DFT results

Crystal	Symmetry	System	Functional	Remark	Result
α-cristobalite SiO2(101) with 2.4 OSiMe3 and 2.4 OH per nm²	-	O atom (in a molecule with no bond to the surface; bonded to C; accepting an H bond from O) of intact adsorbed butanal, coverage 0.61 per nm²	r2SCAN ΔSCF on r2SCAN+rVV10 geometries	its lab check passed, but had no case like this; one of several forms of this termination; at best metastable, as a reacted form is lower; less sure, as electrons probably drifted into a level that the hole pulls down	O 1s binding energy (referenced to the vacuum level of the adsorbate-free surface, calibrated to one measured line) 537.48 eV; ΔE_B(O 1s) relative to the substrate line 0.21 eV; final-state (screening) contribution to the O 1s binding energy shift from the substrate line -0.23 eV
a CuInP2S6-type monolayer of CuGaP2S6 in its polar form	-	the polar form is taken with its dipole pointing up, doped by two symmetric gates, carriers at 300 K, atoms held fixed	r2SCAN+rVV10	not checked against measurements; rough if the carriers fill a light pocket	E_F − E_VBM at a hole doping of 10×10¹³ cm⁻² -96 meV; E_F − E_VBM at a hole doping of 3×10¹³ cm⁻² -17 meV; E_F − E_VBM at a hole doping of 1×10¹³ cm⁻² 19 meV; E_F − E_C at n = 1×10¹³ cm⁻² 65 meV; E_F − E_C at n = 3×10¹³ cm⁻² 175 meV
wurtzite aluminium nitride	P6_3mc	Li(Al)–Mg(Al), in its lowest form at each charge	DD-r2SCAN	the spin is unsure; its two charges lie on unlike sites or axes; not checked against measurements	transition level ε(0/−1) measured from the VBM 1.44 eV; pressure coefficient of the (0/-1) transition level relative to the valence band maximum -1 meV/GPa; pressure dependence of the (0/-1) level depth below E_C, d(E_C − E_T)/dP 45 meV/GPa
amorphous indium gallium zinc oxide with an atomic ratio of In:Ga:Zn = 5:1:6	-	O atom (bonded to 4 In; 2.49 Å from the defect) at interstitial H (charge +1; as a hydroxyl; nearest metals In at 2.6 Å, In at 2.6 Å, Zn at 2.7 Å, Zn at 2.7 Å and In at 3.0 Å)	LAK on r2SCAN geometries	such values missed their lab check; a learned potential made the glass	¹⁷O quadrupole coupling C_Q (eQV_zz/h) -1.39 MHz
SiH2Cl2* → SiH2Cl* + Cl* over Si-terminated NbSi2(10-12) in the presence of 7.8 CH3O per nm²	-	1.53 nm² cell	optB88-vdW//rev-vdW-DF2	the same calculation in rev-vdW-DF2 missed its lab check on clean surfaces' barriers; the surface itself rearranges; the layer rearranges into a higher form than its reference, and a lower one may exist; only an estimate, as no saddle converged; further bonds break past the saddle	reverse activation energy relative to the separately adsorbed products 1.23 eV; E_TS relative to the gas-phase reactant 1.34 eV
bare GaAs(110) surface	-	C atom (bonded to H and 2 C; C-C 1.38 to 1.41 Å) of intact adsorbed Pt(MeCp)Me3, coverage 0.74 per nm²	HSE06 ΔSCF on r2SCAN+rVV10 geometries	its lab check passed, but had no case like this; partly dissociated, with a bond stretched by over 18%	C 1s binding energy (referenced to the vacuum level of the adsorbate-free surface, calibrated to one measured line) 288.85 eV
gas-phase dissociative ionization e⁻ + IrCp(vtms)(CO) → IrCp(vtms) + CO⁺ + 2 e⁻	-	vtms: vinyltrimethylsilane	PBE0-D3(BJ)//ωB97X-D3(BJ)	not checked against measurements	0 K thermochemical threshold energy 16.35 eV
single boron adatom on a bare NiAl(110) surface	-	-	r2SCAN+rVV10	-	d_min(adatom–Ni) at the lowest-energy adsorption site 1.85 Å; h_ad at the global-minimum site (zero at the clean surface's outermost atom) 0.53 Å; Bader charge at the lowest-energy site -1.28 e; absolute Hirshfeld spin moment of the adatom at its most stable site 0.00 μB